Simulation summary

formula	symmetry	theory	ΔE_f [eV atom⁻¹]
orthorhombic LaHfNO2	I212121	DFT (PBEsol)	-2.89